clean (0001) facet of Ru, reaction MoO2Cl2 → MoOCl2* + O* at a full inhibitor layer of butylphosphonic acid (bound by BuPO3H2 → PC4H10O3* + ½ H2; 5.7 per nm²), 1.57 nm² supercell, gas pressure 10 Pa by transition-state theory on r2SCAN+rVV10 (remark: not checked against measurements; a higher saddle may lie on the way; an inhibitor lifts off the surface, over an unknown barrier; from a constrained structure, not a true saddle; includes a rearrangement of the surface; other bonds change too; the adsorbed precursor is ionized, so this holds only at about one per cell; the inhibitors move aside, over an unknown barrier; the reference layer relaxed to a lower form; the top may be a constrained point on the way into the layer; with estimated vibrations) -> log10 k_fwd (k_fwd in s⁻¹, adsorbed reactant) at 400 °C -6.7
amorphous SiO2 surface with an OH density of 4.1 nm⁻², reaction O-[C3H9Si]* + GaMe3 → O-GaMe2* + [C3H9Si]Me (GaMe3 = trimethylgallium) at a full inhibitor layer of (dimethylamino)trimethylsilane (bound by SiMe3(NMe2) + H* → SiC3H9* + C2H7N; 2.8 per nm²), 1.45 nm² supercell, gas pressure 10 Pa by transition-state theory on optB88-vdW//r2SCAN+rVV10 (remark: not checked against measurements; one patch of a glass that a learned potential made; the slab has a lower form; with estimated vibrations) -> log10 k_fwd (k_fwd in s⁻¹, adsorbed reactant) at 250 °C -12.6
TiN(111), with a full layer of O in the places of the next N, and H on one O in three, reaction Mo(PhEt)2 → Mo(PhEt)* + PhEt (Mo(PhEt)2 = bis(ethylbenzene)molybdenum), 1.62 nm² cell, gas at 10 Pa by transition-state theory on rev-vdW-DF2//r2SCAN+rVV10 (remark: this method missed its lab check on sticking probabilities; from a constrained structure, not a true saddle; its electronic state is in doubt; with estimated vibrations) -> log10 k_fwd (k_fwd in s⁻¹, adsorbed reactant) at 250 °C -14.7
amorphous HfO2 surface with an OH density of 6.7 nm⁻², reaction [C4H7O2]* + HfCl4 → Cl* + [C4H7O2]HfCl3* at a full inhibitor layer of butanoic acid (bound by nPrCOOH + OH* → C4H7O2* + H2O; 5.0 per nm²), 1.19 nm² supercell, gas pressure 10 Pa by transition-state theory on HSE06-D3(BJ)//r2SCAN+rVV10 (remark: not checked against measurements; a higher saddle may lie on the way; an unconfirmed saddle; one patch of a glass that a learned potential made; with estimated vibrations) -> log10 k_fwd (k_fwd in s⁻¹, adsorbed reactant) at 250 °C 4.6
clean (110) facet of W, reaction [C6H5N]H* + Ta(NtBu)(NMe2)3 → [C6H5N]Ta(NtBu)(NMe2)2* + HNMe2 (Ta(NtBu)(NMe2)3 = (tert-butylimido)tris(dimethylamido)tantalum) at a full inhibitor layer of aniline (bound by aniline → C6H6N* + ½ H2; 2.7 per nm²), less one molecule per cell,, 1.48 nm² supercell, gas pressure 10 Pa by transition-state theory on optB88-vdW//r2SCAN+rVV10 (remark: not checked against measurements; from a constrained structure, not a true saddle; its electronic state is in doubt; with estimated vibrations) -> log10 k_fwd (k_fwd in s⁻¹, adsorbed reactant) at 250 °C 3.3
bare Cu(111), reaction AlHMe2 → AlHMe* + Me* (AlHMe2 = hydridodimethylaluminium) at a full inhibitor layer of aniline (bound by aniline → C6H6N* + ½ H2; 5.4 per nm²), 1.48 nm² cell, gas at 10 Pa by transition-state theory on rev-vdW-DF2//r2SCAN+rVV10 (remark: not checked against measurements; an inhibitor lifts off the surface, over an unknown barrier; from a constrained structure, not a true saddle; includes a rearrangement of the surface; other bonds change too; the inhibitors move aside, over an unknown barrier; the top may be a constrained point on the way into the layer; with estimated vibrations) -> log10 k_fwd (k_fwd in s⁻¹, adsorbed reactant) at 250 °C 5.9